## a single Ni adatom on bare α-Al2O3(0001), unreacted with the surface
rev-vdW-DF2 results
remark: the same calculation in r2SCAN+rVV10 missed its lab check; the program warned about an electronic state
E_bind vs. free atom (> 0 if bound): 1.77 eV

## Pd/W2N(001) (single adatom, clean surface, tetragonal β-Mo2N structure type), unreacted with the surface
PBEsol results
remark: the same calculation in r2SCAN+rVV10 missed its lab check; the surface is metastable, as it has a lower form
E_bind vs. free atom (> 0 if bound): 4.84 eV

## isolated Ta adatom on the bare InP(110) surface, including any reaction with the surface
rev-vdW-DF2 results
remark: the same calculation in r2SCAN+rVV10 missed its lab check; it reacts with the surface, and a lower structure may well be missing
E_bind vs. free atom (> 0 if bound): 6.00 eV

## single Rh adatom on bare Si0.5Ge0.5(100), with buckled dimers (p(2×2)), including any reaction with the surface
rev-vdW-DF2 results
remark: the same calculation in r2SCAN+rVV10 missed its lab check; an atom lies within the surface; it reacts with the surface, and a lower structure may well be missing
E_bind vs. free atom (> 0 if bound): 5.55 eV